Formula, Space group, Functional, B0 [GPa]
GaAl2N2As, P21, r2SCAN, 145